Simulation summary

At the HSE06 level, ThNF in R-3m (+0.75% (0001) biaxial strain) shows a strain perpendicular to the (0001) plane of -0.643 %.
According to r²SCAN+D3(BJ), 3R-NbSe2 in R3m (+1% (0001) biaxial strain) has a strain perpendicular to the (0001) plane of -0.443 %.
According to r²SCAN+D3(BJ), ZrSn2S3Se3 in P3m1 (-1% biaxial strain in the (0001) plane) has a strain perpendicular to the (0001) plane of 0.627 %.
According to HSE06, Ba3HfZrTiO9 in P3m1 (+1% biaxial strain in the (0001) plane) has a strain perpendicular to the (0001) plane of -0.630 %.